When an O atom (bonded to 2 In and 2 Zn; 3.96 Å from the defect) at interstitial H (charge +1; as a hydroxyl; nearest metals Zn at 2.2 Å, Zn at 2.4 Å, Zn at 2.5 Å, Ga at 2.5 Å and In at 2.7 Å) in In-Ga-Zn oxide (amorphous, 1:1:2 metal atomic ratio) is calculated with r2SCAN (remark: such values missed their lab check; a learned potential made the glass), the oxygen-17 quadrupolar coupling C_Q is -2.78 MHz and the asymmetry parameter of the nuclear quadrupole interaction is 0.50. When an O atom (bonded to 1 In and 2 Ga; to 1 In, 2 Ga and 1 Zn without the defect; 3.80 Å from the defect) at an O vacancy (charge +2; the missing O was bonded to 2 In and 2 Zn; nearest metals Zn at 1.6 Å, Zn at 1.9 Å, In at 2.5 Å, In at 2.6 Å and Ga at 3.0 Å) in a-InGaZnO4 (cooling rate 270 K/ps) is calculated with HSE06 on r2SCAN geometries (remark: such values missed their lab check; a learned potential made the glass; includes a lasting rearrangement of the glass), the oxygen-17 quadrupolar coupling C_Q is 4.27 MHz.